Computed values

Formula & Space group & Functional & Average volume per atom [A^3/atom] \\
\hline
FeSiAs & F$\bar{4}$3m & PBEsol & 13.9 \\